DFT results

Crystal  Case  Method  Remark  Energy of the transition state less that on the clean surface, both relative to the gas [eV]
CH3OH(ads) → CH2OH(ads) + H(ads) on Ru(0001) at a CH2CHCH2 precoverage of 2.9 nm⁻²  supercell area of 1.02 nm²  RPBE//rev-vdW-DF2  it binds differently on the clean surface  0.61
reaction Ir(cod)(Cp)* + O* → Ir(cyclo[CCH2CH2CHCHCH2CH2CH])(Cp)* + OH* on Ir(211) precovered with 7.7 O per nm²  1.82 nm² cell, cod: 1,5-cyclooctadiene  RPBE//rev-vdW-DF2  the clean surface was searched harder than the layer; it binds differently on the clean surface; the clean surface's cell may differ in width  0.84
reaction Rh(C2H4)2(acac)* → Rh(C2H4)2* + acac* on Rh(211) precovered with 11.2 B per nm²  1.78 nm² cell, acac: acetylacetonate  rev-vdW-DF2  this method missed its lab check on clean surfaces' barriers; it binds differently on the clean surface  -0.09
MoOCl4(ads) → MoCl4(ads) + O(ads) on Mo(110) at a CO precoverage of 10.7 nm⁻²  supercell area of 1.12 nm²  r2SCAN+rVV10//rev-vdW-DF2  the same calculation in rev-vdW-DF2 missed its lab check on clean surfaces' barriers; the layer rearranges into a higher form than its reference, and a lower one may exist; only an estimate, as no saddle converged; it binds differently on the clean surface; the top lies below the separated reactants or products  5.75